Computed values

Crystal	Case	Theory	Remark	Mean reaction energy between zero coverage and this coverage [eV]
bare InP(110) following fluorine adsorption, 2.7 × 10¹⁴ cm⁻² F added	reaction F(g) → F(surface), in-plane supercell area: 1.47 nm2	rev-vdW-DF2//r2SCAN+rVV10	r2SCAN+rVV10 missed its lab check on metals; a rebuilt layer, which a real surface needn't reach	-4.52